Simulation summary

- LiAgAl2Te4 (I-4, tetragonal): r2SCAN+rVV10 ρ_calc 4.72 g/cc, formation energy with respect to competing phases 0 meV per atom, cohesive energy 3.40 eV per atom